Simulation summary

crystal; space group; method; remark; magnetic moment [Bohr magnetons per atom]
W3Al; Pm-3n, No. 223; r²SCAN; -; 0.00
Lu8Y7FeO16(O2)8; Cm, No. 8; PBE0; the magnetic order is undecided; 0.10
Li16Tl15Zn16MnS32; P1, No. 1; r²SCANh; the magnetic order is undecided; 0.07
Nb2Fe3Ir; P6_3/mmc, No. 194; r²SCAN; -; 0.00
glaserite-type K3TmV2O8; -; r²SCAN+rVV10; 4f moments left out; 0.00
Ca15Cu16CrO32; C2/m, No. 12; r²SCAN+U; the magnetic order is undecided; 0.05
Sr12Lu23InO48; Cm; r²SCAN; -; 0.00
Zr2CuSi2; C2/m; r²SCAN; -; 0.00
ThB12; Fm-3m; PBEsol; -; 0.00
Cu4CdZnSn2S8; P-42m, No. 111; r²SCAN; -; 0.00
NaYHgS3; Cmcm, No. 63; HSE06+D3; -; 0.00
K2Pd3Te4; Fmmm, No. 69; r²SCAN+rVV10; -; 0.00
Ag2TiTeO6; R3, No. 146; r²SCAN+rVV10; -; 0.00
K6MgO4; P6_3mc, No. 186; HSE06; -; 0.00
PdTl2As; R3m, No. 160; r²SCAN; -; 0.00
Sr8Bi11SbO38; P2, No. 3; r²SCANh; -; 0.00
wolframite-type magnesium tungstate; -; r²SCAN; -; 0.00
LaCr4Al8; I4/mmm; r²SCAN; -; 0.00
stannite-type Cu2CdSiTe4; -; HSE06+D3; -; 0.00
Ti3V2Mn3; Immm, No. 71; r²SCAN; -; 0.00
BiS2 (bismuth disulfide); C2/m, No. 12; HSE06+D3; -; 0.00
CdAs; Pbca, No. 61; r²SCAN; -; 0.00
La11YAu12Bi16; P-4, No. 81; HSEsol; -; 0.00
Cd2SeS; Pna2_1, No. 33; HSE06; -; 0.00
Cu9Ta16O48; Fmmm, No. 69; r²SCAN; the magnetic order is undecided; 0.10
anatase-type zirconia; I4_1/amd, No. 141; r²SCAN; -; 0.00
Cu12VAs3S16; R3c, No. 161; r²SCAN; -; 0.00
NiAs-type AlAs; P63/mmc; r²SCAN; -; 0.00
Li3Ga2; R-3m, No. 166; r²SCAN; -; 0.00
Pd5Se2; C2/c, No. 15; r²SCAN+rVV10; -; 0.00
Mn5Si3-type Zr5Si3; -; PBEsol; -; 0.00
alpha-silicon nitride; P31c, No. 159; SCAN; -; 0.00